crystal & symmetry & theory & computed electronic band gap [eV] \\
\hline
RbSnH3 & Pnma & hybrid DFT (HSE06) & 3.14 \\
beta-LFP & - & hybrid DFT (HSE06) & 4.17 \\
monoclinic BrMgO$_{2}$Sb & P2$_{1}$/m & hybrid DFT (HSE06) & 3.75 \\
monoclinic ordered Na$_{0.5}$Li$_{0.5}$SbS$_{2}$ & C2 & hybrid DFT (HSE06) & 1.26 \\